strontium titanium oxide SrTi3O6 (P4/mmm) by vdW-DF-cx (remark: doubtful: it includes the strain energy of another functional's geometry) => energy of formation -3.02 eV per atom